First-principles data

Q: What does MACE-MPA-0 (machine-learned potential) give for Zn2SrBaO2S2 (space group Amm2)?
A: The volume is 19.2 Å³ per atom.

Q: What does PBE+D3(BJ) give for InGaSe2 (space group R3m)?
A: The lowest optical phonon at the zone centre (negative if imaginary) is 45.62 cm⁻¹.

Task: estimate the optB88-vdW result for the (110) surface plane of hafnium zirconium nitride (HfZrN2) (space group P4/mmm) (6.8 Å film).
Answer: density of states within about 0.2 eV of the Fermi level 0.376 states/eV per atom

Q: What does HSE03 give for sodium barium bismuth phosphide (Na3Ba3Bi2P) (space group P-6)?
A: The calculated band gap is 0.96 eV.

Task: estimate the PBEsol result for the (010) surface plane of titanium molybdenum nitride (Ti3MoN2) (space group Imm2) (8.3 Å film).
Answer: work function 3.64 eV

Task: estimate the MACE-MPA-0 (machine-learned potential) result for the (110) surface plane of MoGeSi (space group I4mm) (11.4 Å film).
Answer: surface energy 1.53 J/m²

Task: estimate the RPBE result for a freestanding sheet of Al2SeS.
Answer: electron affinity 3.82 eV

Task: estimate the optB88-vdW result for a neutral S vacancy (next to 3 Nb) in MoNbS4 (space group P-6m2) (24-atom cell, from the pure elements) (remark: doubtful: it includes the strain energy of another functional's geometry).
Answer: formation energy 2.67 eV

Q: What does PBE give for the (10-10) surface of ScHf5 (space group P-62m) (19.1 Å film) (remark: doubtful: it includes the strain energy of another functional's geometry)?
A: The surface energy is 2.11 J/m².

Task: estimate the PBE result for the (10-10) surface of wurtzite InN (space group P63mc) (6.1 Å film).
Answer: surface energy 1.10 J/m²

Task: estimate the PBEsol result for the (111) surface plane of Sn (space group Fm-3m) (8.2 Å film).
Answer: density of states within about 0.2 eV of the Fermi level 0.570 states/eV per atom

Q: What does r2SCAN give for the (001) surface plane of t-NbLaO4 (11.7 Å film)?
A: The ionization energy is 7.16 eV.

Q: What does HSE06@PBE give for the (010) surface plane of Cd3MgS2Se2 (space group Cm) (6.3 Å film)?
A: The calculated smallest direct gap is 2.769 eV.

Task: estimate the PBE result for the (010) surface plane of niobium titanium carbide (Nb2TiC3) (space group Immm) (4.4 Å film).
Answer: mean distance to the nearest neighbour 2.126 Å, distance between the film's outermost nuclei 2.343 Å and shortest distance between two atoms 2.110 Å

Q: What does AM05 give for a neutral missing titanium atom (v_Ti) in TiHfBN (space group R3m) (28-atom cell)?
A: The density of states within about 0.4 eV of the Fermi level is 0.301 states/eV per atom.

Task: estimate the PBE result for the (10-10) surface plane of 4H-ZnS (13.3 Å film).
Answer: electron affinity 4.00 eV
In experiments on ZnS (cubic, F-43m), the electron affinity is 3.9 eV (298 K).